amorphous InGaZnO4 of low density (4.75 g/cm³), O atom (bonded to 2 Ga and 1 Zn at 1.81 to 1.93 Å), defect-free, quenched sample 1
functional: r²SCAN with semicore states
remark: such values missed their lab check; a learned potential made the glass
¹⁷O quadrupolar coupling constant C_Q: 5.11 MHz